In2GaAl2P5 (Cm) (under biaxial strain of -2% in the (001) plane) was studied in PBE, where its conduction-band effective mass equals 0.36 m₀.
An isolated sheet of LuNbSe4 (uniaxial ΔL/L0 = -0.75% along the in-plane direction orthogonal to a shortest lattice vector) was studied in PBEsol, where its electron work function equals 5.64 eV.
Al4SeS3 (P3m1) was studied in PET-OMAD-S+D3(BJ) (machine-learned potential), where its average volume per atom equals 21.2 A^3/atom.
Within PBE, MgZnTe2O8 (P2) is found to have an average volume per atom of 11.6 A^3/atom.
Within rSCAN, an isolated sheet of molybdenum dioxide is found to have an ionization potential of 6.99 eV.
KRb3Ni2O4 (Amm2) (under biaxial strain of +2.4% in the (001) plane) was studied in LDA+U (remark: doubtful: it includes the strain energy of another functional's geometry), where its elastic strain energy equals 20.75 meV per atom.
InAlSb2 (P-4m2) was studied in PBE, where its theoretical E_gap equals 0.57 eV.
Within rev-vdW-DF2, Ca6MgTl (R-3m) (under biaxial strain of +1.5% in the (0001) plane) is found to have a theoretical E_gap of 0.00 eV.